First-principles data

2H-YCuO2 [P63/mmc], Li substituting for Cu, 1 in 8
functional: HSE06
remark: doubtful: it includes the strain energy of another functional's geometry
substitution energy E_sub: -1.78 eV

Mg2IrZn2 [C2/c], In substituting for Zn, 1 in 12
functional: MS-B86bl
remark: doubtful: it includes the strain energy of another functional's geometry
substitution energy E_sub: 0.26 eV

Cr₃Hf₂Si [P6₃/mmc, no. 194], Nb on the Hf site (Nb(Hf)), 1/12 substitution
functional: optB88-vdW
remark: doubtful: it includes the strain energy of another functional's geometry
substitution energy E_sub: 0.05 eV

B₂Rh₅Sc₂Si [P4/mbm, no. 127], Ga on the B site (Ga(B)), 1/8 substitution
functional: N12
remark: doubtful: it includes the strain energy of another functional's geometry
substitution energy E_sub: 0.99 eV

TaW7 [P-4m2], Nb substituting for Ta, 1 in 4
functional: N12
remark: doubtful: it includes the strain energy of another functional's geometry
substitution energy E_sub: 0.10 eV

C₂N₂Nb₃Ti [I4/mmm, no. 139], Sb on the Nb site (Sb(Nb)) (next to 2 C and 4 N), 1/12 substitution
functional: HSE06
substitution energy E_sub: 6.16 eV

wurtzite CdSe [P6₃mc, no. 186], vanadium on the Cd site, 1/18 substitution
functional: PET-OMat-S (machine-learned potential)
substitution energy E_sub: 0.99 eV

hexagonal GaTe [P63/mmc], S substituting for Te, 1 in 16
functional: r2SCAN+rVV10
remark: doubtful: it includes the strain energy of another functional's geometry
substitution energy E_sub: -0.47 eV

Ga₃Hf₃Ta₂ [P6₃/mcm, no. 193], Ge on the Ga site (Ge(Ga)), 1/12 substitution
functional: MS0
remark: doubtful: it includes the strain energy of another functional's geometry
substitution energy E_sub: -0.71 eV

CsCl-type RuTi, La on the Ti site (La(Ti)), 1/16 substitution
functional: SOGGA
remark: doubtful: it includes the strain energy of another functional's geometry
substitution energy E_sub: 3.59 eV

15R-SiC [R3m], O substituting for C (site 2 of 5), 1 in 35
functional: MACE-MPA-0+D3(BJ) (machine-learned potential)
substitution energy E_sub: -1.34 eV

BaMg2AuAg [I4mm], Y substituting for Ba, 1 in 5
functional: SG4
remark: doubtful: it includes the strain energy of another functional's geometry
substitution energy E_sub: 0.15 eV

MgTiIrGa [F-43m], Nb substituting for Ti, 1 in 16
functional: r2SCAN
substitution energy E_sub: 1.55 eV

GaMo₆Si [Pm3̄, no. 200], Al on the Si site (Al(Si)), 1/4 substitution
functional: HSE06
substitution energy E_sub: 0.40 eV

AgMg₂Pt₉ [P4/mmm, no. 123], Sn on the Mg site (Sn(Mg)), 1/8 substitution
functional: SevenNet-l3i5 (machine-learned potential)
substitution energy E_sub: 0.65 eV

Cu₂O₃ [Fdd2, no. 43], Cd on the Cu site (Cd(Cu)), 1/12 substitution
functional: r2SCAN
substitution energy E_sub: 0.07 eV